formula & space group & theory & net spin moment [μ_B/atom] \\
\hline
YCrVO7 & P1 & r²SCAN+U & 0.00 \\
La2Pt2Sb & P4/mbm & PBE & 0.00 \\
AgCd & Pm-3m & r2SCAN & 0.00 \\
CsAlTe2 & I-4m2 & PBE & 0.00 \\
Ba4Fe3ZrO12 & Im-3 & r²SCAN+U & 0.60 \\
rubidium hexafluoroplatinate(IV) & P-3m1 & r2SCAN & 0.00 \\
Nb4C3 & R-3m & r2SCAN & 0.00 \\
PtCu & Pm-3m & r2SCAN & 0.00 \\
ScTa3Ir2Pt2 & Pmmm & PBE & 0.00 \\
Na2BaSnS4 & I-42d & r²SCAN+rVV10 & 0.00 \\
Ni2Ta6C3S6 & R-3m & r²SCAN+rVV10 & 0.00 \\
TlTiB2O5F & Cc & r2SCAN & 0.00 \\
V3B4P & P-6m2 & PBE & 0.00 \\
Rb2FeGaO4 & Pc & r²SCAN+U & 0.00 \\
chromium oxybromide & Pmmn & PBE & 0.00 \\
Ba2Sr(PO4)2 & R-3m & r2SCAN & 0.00 \\